amorphous Si3N4 surface with 4.3 NH2 nm⁻² and 4.3 NH nm⁻², reaction N-H* + EtI → N-C2H5* + HI (EtI = iodoethane), 1.16 nm² supercell by r²SCAN+rVV10 (remark: its edge-sharing tetrahedra may be unusually reactive; one patch of a glass that a learned potential made; the slab has a lower form) => length of the new C-N bond in the product 1.46 Å